Relaxed structures from a DFT study of a Ga vacancy near the interface of HfO2 on GaN(0001)

They can include metastable forms and reference structures, such as a clean host or a free molecule. Learned potentials proposed many of the starting structures, and made any amorphous part.

A periodic cell (Ga149H8Hf72N150O146, charge -1, net moment 2 μB), relaxed in HSE06:
525
Lattice="11.037 11.47 0 -11.92 11.47 0 0.3635 -0.1144 23.3649" pbc="T T T"
N -2.528 2.598 0.086
N 2.567 3.968 0.098
N -0.506 4.718 0.141
N -6.586 6.384 0.121
N 4.891 6.381 0.11
N 1.829 7.021 0.123
N -1.234 7.869 0.092
N -10.485 10.25 0.12
N 0.99 10.255 0.1
N -5.201 11.889 0.088
N 6.28 11.893 0.083
N -2.97 14.07 0.088
N -6.14 14.84 0.076
N 5.338 14.846 0.084
N 2.128 15.446 0.117
N 1.396 18.493 0.149
N -1.67 19.34 0.102
N 0.569 1.583 0.19
N -4.481 8.634 0.209
N 7 8.634 0.195
N -7.313 9.343 0.219
N 4.164 9.344 0.21
N 0.13 13.06 0.192
N -0.943 16.191 0.157
N -3.469 5.635 0.276
N -2.149 10.924 0.332
N 9.329 10.923 0.335
N -3.909 17.102 0.269
N -8.254 12.445 0.367
N 3.226 12.451 0.362
Ga 4.368 4.561 0.71
Ga 0.55 8.428 0.704
Ga -2.66 9.075 0.732
Ga 3.933 16.038 0.723
Ga 0.113 19.897 0.708
Ga -3.103 20.545 0.728
Ga -0.745 2.91 0.827
Ga 1.26 5.256 0.794
Ga -1.642 6.106 0.832
Ga -5.639 10.074 0.848
Ga 5.843 10.078 0.832
Ga -8.682 10.593 0.771
Ga 2.791 10.598 0.754
Ga -3.436 12.312 0.792
Ga 8.043 12.314 0.792
Ga -1.187 14.378 0.827
Ga -4.375 15.255 0.783
Ga 7.108 15.256 0.784
Ga 0.82 16.729 0.805
Ga -2.086 17.576 0.831
Ga -4.845 6.858 0.949
Ga 3.542 7.601 0.878
Ga -6.53 13.092 0.875
Ga 4.95 13.094 0.874
Ga -9.676 13.668 0.899
Ga 1.805 13.669 0.904
Ga -5.287 18.329 0.933
Ga 3.116 19.076 0.895
Ga -11.815 11.383 0.994
Ga -0.336 11.384 0.99
N 4.438 4.568 2.701
N 1.357 5.305 2.736
N 0.508 8.399 2.682
N -2.598 9.134 2.726
N 2.721 10.668 2.739
N 4.003 16.042 2.722
N 0.071 19.859 2.711
N -3.039 20.603 2.728
N -0.802 3 2.79
N -3.904 3.813 2.756
N -1.697 6.1 2.781
N 3.568 7.618 2.802
N -5.654 9.975 2.8
N 5.832 9.974 2.78
N -8.749 10.664 2.763
N -3.454 12.233 2.756
N 8.026 12.23 2.756
N -6.543 13.01 2.806
N 4.936 13.006 2.806
N -9.653 13.723 2.831
N 1.826 13.726 2.837
N -1.245 14.472 2.795
N -4.35 15.287 2.757
N 0.915 16.785 2.767
N -2.145 17.57 2.784
N -5.255 18.329 2.833
N 3.137 19.088 2.821
N -4.813 6.854 2.851
N -0.377 11.415 2.884
N -0.817 22.881 2.889
Ga 4.049 9.404 3.349
Ga -2.574 2.535 3.413
Ga 2.688 4.062 3.401
Ga -0.383 4.804 3.424
Ga -3.452 5.587 3.432
Ga 4.868 6.341 3.382
Ga 1.78 7.099 3.44
Ga -1.244 7.895 3.395
Ga -4.346 8.664 3.416
Ga 7.127 8.663 3.408
Ga -7.421 9.417 3.407
Ga -10.497 10.137 3.428
Ga 0.979 10.129 3.424
Ga -2.17 10.909 3.414
Ga 9.308 10.911 3.415
Ga -5.21 11.743 3.431
Ga 6.269 11.737 3.43
Ga -8.314 12.448 3.411
Ga 3.164 12.439 3.411
Ga -3.022 14.006 3.414
Ga -6.132 14.808 3.397
Ga 5.356 14.801 3.397
Ga 2.255 15.526 3.406
Ga -0.837 16.269 3.415
Ga -3.907 17.061 3.431
Ga 4.449 17.801 3.431
Ga 1.356 18.572 3.401
Ga -1.696 19.362 3.385
Ga 0.503 1.748 3.466
Ga 0.061 13.213 3.467
N 5.092 6.184 5.287
N 1.696 7.075 5.301
N 4.116 9.646 5.267
N 0.495 1.753 5.405
N 2.697 4.054 5.358
N -0.4 4.793 5.379
N -3.467 5.59 5.381
N -1.286 7.898 5.357
N -4.356 8.649 5.37
N 7.143 8.649 5.368
N -7.434 9.402 5.365
N 0.943 10.158 5.375
N -2.161 10.929 5.368
N 9.327 10.924 5.37
N -5.22 11.707 5.373
N 6.271 11.713 5.373
N -8.321 12.456 5.362
N 3.155 12.461 5.362
N 0.053 13.229 5.407
N -3.025 14 5.377
N 8.455 13.991 5.375
N -6.118 14.771 5.353
N 5.363 14.776 5.352
N 2.265 15.534 5.365
N -0.825 16.284 5.378
N -3.898 17.063 5.384
N 4.469 17.82 5.377
N 1.373 18.579 5.365
N -1.699 19.353 5.357
N 0.513 21.624 5.383
Ga 2.269 2.27 5.984
Ga -0.82 3.041 6.035
Ga 4.44 4.54 6.019
Ga 1.39 5.378 5.995
Ga -1.684 6.109 6
Ga -4.796 6.868 6.005
Ga 6.713 6.892 6.045
Ga 0.532 8.345 6.004
Ga -2.59 9.148 6.022
Ga 8.903 9.15 6.027
Ga -5.672 9.918 6.002
Ga 5.853 9.921 6.036
Ga -8.757 10.674 5.998
Ga 2.68 10.674 6.023
Ga -0.389 11.426 5.997
Ga 11.096 11.434 5.998
Ga -3.46 12.208 6.015
Ga 8.027 12.211 6.018
Ga -6.551 12.975 5.973
Ga 4.928 12.976 5.971
Ga 1.831 13.738 5.984
Ga -1.263 14.508 6.034
Ga -4.352 15.277 5.999
Ga 7.136 15.274 5.995
Ga 4.036 16.039 5.992
Ga 0.938 16.799 6.009
Ga -2.132 17.572 6.014
Ga 3.142 19.095 5.999
Ga 0.056 19.849 6.019
N 2.279 2.268 7.931
N 4.488 4.565 7.946
N -8.762 10.676 7.946
N -6.536 12.963 7.913
N 4.942 12.964 7.912
N 1.837 13.74 7.929
N 7.142 15.268 7.949
N 4.047 16.041 7.935
N -0.811 3.043 8.01
N 1.377 5.329 7.976
N -1.704 6.102 7.971
N -4.804 6.873 7.968
N 6.688 6.875 7.984
N 0.482 8.383 7.975
N -2.592 9.157 7.982
N 8.894 9.154 7.984
N -5.678 9.911 7.951
N 5.814 9.916 7.964
N 2.714 10.68 7.953
N -0.384 11.451 7.951
N 11.095 11.451 7.952
N -3.455 12.194 7.969
N 8.027 12.194 7.971
N -1.251 14.515 8.008
N -4.336 15.269 7.952
N 0.939 16.802 7.976
N -2.14 17.57 7.978
N 3.137 19.095 7.962
N 0.046 19.851 7.977
N 3.597 7.631 8.113
Ga 2.719 4.059 8.547
Ga -8.303 12.473 8.537
Ga 3.177 12.465 8.539
Ga -6.117 14.746 8.54
Ga 5.366 14.743 8.532
Ga 2.286 15.516 8.544
Ga 0.532 1.752 8.592
Ga -0.377 4.852 8.627
Ga -3.472 5.596 8.578
Ga 4.881 6.379 8.586
Ga 1.862 7.133 8.559
Ga -1.273 7.882 8.634
Ga -4.352 8.66 8.63
Ga 7.124 8.661 8.65
Ga -7.435 9.409 8.594
Ga 4.037 9.373 8.584
Ga 0.941 10.168 8.563
Ga -2.124 10.925 8.634
Ga 9.353 10.928 8.638
Ga -5.231 11.685 8.583
Ga 6.248 11.687 8.59
Ga 0.091 13.215 8.591
Ga -3.03 13.974 8.582
Ga 8.451 13.976 8.583
Ga -0.824 16.314 8.637
Ga -3.917 17.064 8.591
Ga 4.466 17.824 8.591
Ga 1.378 18.59 8.605
Ga -1.724 19.351 8.645
Ga 0.499 21.653 8.563
N 2.761 4.035 10.488
N -3.502 5.587 10.531
N -7.451 9.415 10.55
N 0.935 10.197 10.502
N -5.221 11.668 10.53
N 6.261 11.677 10.535
N -8.278 12.477 10.463
N 3.199 12.484 10.463
N -6.104 14.717 10.467
N 5.372 14.725 10.459
N 2.32 15.509 10.482
N -3.934 17.055 10.541
N 0.494 21.667 10.498
N 0.565 1.762 10.568
N -0.38 4.853 10.646
N 4.899 6.336 10.589
N 1.779 7.112 10.616
N -1.297 7.882 10.6
N -4.367 8.674 10.584
N 7.118 8.676 10.602
N 4.039 9.442 10.574
N -2.101 10.936 10.6
N 9.379 10.935 10.603
N 0.123 13.234 10.567
N -3.029 13.953 10.555
N 8.449 13.953 10.556
N -0.814 16.324 10.648
N 4.436 17.825 10.559
N 1.356 18.588 10.589
N -1.73 19.351 10.603
Ga 7.106 15.256 11.048
Ga 2.368 2.27 11.123
Ga -0.806 3.029 11.065
Ga 4.526 4.527 11.122
Ga 1.463 5.285 11.126
Ga -4.811 6.892 11.14
Ga 3.565 7.656 11.134
Ga 0.468 8.443 11.115
Ga -8.772 10.719 11.082
Ga 2.708 10.719 11.084
Ga 1.926 13.739 11.123
Ga -1.247 14.496 11.067
Ga -4.373 15.254 11.053
Ga 4.083 15.998 11.113
Ga 1.025 16.75 11.13
Ga 0.027 19.92 11.118
Ga 6.666 6.888 11.153
Ga -0.339 11.446 11.249
Ga 11.138 11.45 11.249
Ga -3.478 12.137 11.159
Ga 8.001 12.14 11.163
Ga -6.524 12.957 11.162
Ga 4.952 12.961 11.16
Ga 3.124 19.125 11.188
Ga -1.775 6.122 11.287
Ga -2.6 9.157 11.332
Ga 8.88 9.159 11.342
Ga -5.707 9.936 11.262
Ga 5.768 9.945 11.271
Ga -2.214 17.591 11.295
O -0.885 2.784 12.917
H -2.637 9.256 12.888
H 8.871 9.254 12.898
O -8.976 11.023 12.866
O 2.491 11.045 12.867
O -1.324 14.263 12.919
O 7.068 15.15 12.921
O -4.405 15.155 12.925
O 4.351 15.697 12.941
O 1.61 16.744 12.945
O 2.5 2.386 13.023
O 2.05 5.252 12.954
O -5.076 6.892 12.984
O 6.425 6.894 13.005
O 0.625 8.639 12.999
O -6.552 12.73 12.965
O 4.92 12.749 12.963
O 2.055 13.873 13.02
O -7.124 15.676 12.955
O 0.193 20.098 12.992
O 0.333 0.081 13.122
O -2.218 6.24 13.064
O 3.396 7.865 13.065
O -5.833 9.917 13.124
O 5.657 9.934 13.138
O -0.114 11.559 13.124
O -3.613 12.081 13.084
O 7.867 12.077 13.088
O -2.637 17.717 13.071
O 2.951 19.334 13.075
Hf 1.552 7.055 13.867
Hf -3.107 13.94 13.893
Hf 8.37 13.938 13.891
Hf 1.094 18.521 13.893
Hf 0.693 1.932 13.98
Hf 0.253 13.404 13.98
Hf -5.049 5.097 14.084
Hf -5.501 16.565 14.086
Hf -6.338 8.037 14.18
Hf 5.135 8.037 14.169
Hf -8.006 12.296 14.168
Hf 3.473 12.3 14.167
Hf 3.329 4.341 14.331
Hf -10.253 10.205 14.334
Hf 1.225 10.204 14.327
Hf 2.893 15.814 14.331
O 4.695 6.034 14.609
Hf -4.605 11.089 14.605
Hf 6.874 11.081 14.61
O 4.259 17.503 14.613
O -0.035 6 14.686
O -0.476 17.465 14.696
O -2.483 4.096 15.041
Hf -2.044 6.19 14.997
O -4.671 9.015 14.986
O 6.811 9.007 14.988
O -2.919 15.564 15.048
Hf -2.488 17.658 15.006
O -10.05 12.276 15.146
O 1.477 3.411 15.204
O -8.4 10.462 15.172
O 3.078 10.463 15.168
O 1.432 12.288 15.153
O 1.037 14.889 15.198
O -1.021 1.834 15.358
O 2.411 5.918 15.42
O -1.46 13.305 15.36
O 1.976 17.386 15.424
O 1.451 8.284 15.467
O -6.352 11.852 15.548
O 5.126 11.857 15.547
O -4.183 13.179 15.491
O 7.299 13.181 15.496
O -7.949 13.997 15.456
O 3.53 14.006 15.452
O 1.008 19.758 15.476
O -4.043 6.286 15.554
O -4.481 17.75 15.562
O -0.154 10.169 15.793
O -5.899 15.56 15.783
O 5.582 15.56 15.776
O -0.597 21.634 15.797
O -2.943 10.744 15.867
O 8.538 10.738 15.87
O -7.194 8.383 16.108
O 4.288 8.386 16.102
O -1.793 7.95 16.216
O -2.232 19.414 16.227
Hf 0.695 4.962 16.323
Hf 0.257 16.426 16.331
Hf -3.639 8.88 16.661
Hf 7.839 8.874 16.661
Hf -1.2 11.656 16.674
Hf 10.275 11.654 16.673
Hf -5.904 13.693 16.694
Hf 5.578 13.694 16.694
Hf -2.099 3.145 16.887
O -1.502 5.271 16.854
Hf -7.289 10.389 16.861
Hf 4.189 10.389 16.855
Hf -2.539 14.615 16.893
O -1.938 16.74 16.86
Hf 2.983 7.131 16.991
Hf -9.394 13.691 17.044
Hf 2.086 13.688 17.039
Hf 2.543 18.596 17.004
O 6.228 10.165 17.149
Hf -0.004 8.588 17.156
O -5.252 10.16 17.155
Hf -0.443 20.059 17.169
O 4.66 5.869 17.311
O 4.218 17.337 17.318
O 2.433 4.354 17.356
Hf -4.792 5.46 17.411
O 1.993 15.82 17.359
Hf -5.235 16.93 17.411
O 0.843 1.216 17.544
O 0.725 6.604 17.505
O 0.294 18.072 17.504
O -0.103 3.621 17.617
O 0.404 12.685 17.551
O -4.371 14.919 17.57
O 7.106 14.92 17.568
O -0.542 15.085 17.617
O -8.371 11.991 17.711
O 3.109 11.992 17.709
O -4.549 7.499 17.886
O 6.921 7.501 17.889
O 2.063 8.902 17.852
O 1.622 20.367 17.865
O -2.112 12.915 18.031
O 9.366 12.917 18.03
O -7.492 14.301 18.101
O 3.985 14.297 18.102
O -0.848 10.199 18.182
O -1.291 21.671 18.186
O -5.805 12.391 18.348
O 5.677 12.394 18.348
O -3.282 9.583 18.672
O 8.196 9.579 18.674
Hf 3.832 4.74 18.792
O -3.071 5.785 18.827
Hf 3.391 16.203 18.801
O -3.507 17.267 18.828
Hf -1.102 5.617 18.86
O -7.065 9.853 18.858
O 4.415 9.854 18.852
Hf -1.542 17.094 18.863
O 3.07 6.723 19.061
O -1.069 7.644 19.118
O 2.628 18.186 19.073
O -1.474 19.118 19.121
Hf 0.05 2.263 19.192
Hf -5.103 10.568 19.174
Hf 6.376 10.569 19.17
Hf -0.389 13.736 19.196
O -6.049 16.315 19.241
O 5.429 16.312 19.242
O 2.133 2.728 19.318
O 1.685 14.216 19.33
Hf -7.579 12.627 19.611
Hf 3.902 12.623 19.613
O -1.4 3.721 19.651
Hf -3.562 7.589 19.706
Hf -8.626 8.917 19.721
Hf 2.849 8.92 19.71
O -1.841 15.196 19.651
Hf -4.017 19.062 19.712
Hf -1.831 10.48 19.947
Hf 9.649 10.477 19.95
O -0.072 0.561 20.304
O -0.517 12.035 20.306
O -5.041 8.908 20.432
O 6.431 8.911 20.432
O -9.15 10.691 20.378
O 2.333 10.697 20.367
O -3.559 11.64 20.436
O 7.923 11.637 20.433
O -6.202 11.538 20.741
O 5.28 11.536 20.739
O -6.365 13.978 20.692
O 5.114 13.976 20.695
O 1.365 5.109 20.752
O 1.343 7.885 20.833
O 0.924 16.587 20.785
O 3.908 4.706 20.945
O 0.913 19.357 20.858
O -2.442 8.745 20.994
O 3.468 16.173 20.955
O -2.88 20.207 20.989
O -1.41 5.897 21.07
O -7.475 7.921 21.133
O 3.994 7.922 21.125
O -1.85 17.369 21.074
O -4.586 6.459 21.178
O -0.321 9.867 21.24
Hf -5.759 15.881 21.15
Hf 5.723 15.879 21.152
O -5.034 17.93 21.176
O 0.202 2.842 21.291
Hf -0.645 7.832 21.299
O -8.963 12.944 21.322
O 2.516 12.947 21.321
O -0.245 14.316 21.296
O -3.984 14.885 21.278
O 7.495 14.882 21.28
Hf -1.078 19.301 21.3
O -0.766 21.338 21.255
Hf 2.146 3.339 21.428
Hf 2.631 6.438 21.423
Hf 1.699 14.809 21.44
Hf 2.203 17.906 21.444
Hf -4.824 12.813 21.503
Hf 6.66 12.813 21.5
Hf -10.481 11.414 21.621
Hf 1 11.41 21.615
Hf -1.472 3.923 21.683
Hf -1.92 15.395 21.682
Hf -5.692 8.02 22.067
Hf 5.772 8.021 22.064
H -3.644 17.222 22.643
H -3.207 5.756 22.651
H -1.682 10.806 22.688
H 9.8 10.807 22.692
H -7.943 12.434 22.715
H 3.535 12.449 22.711
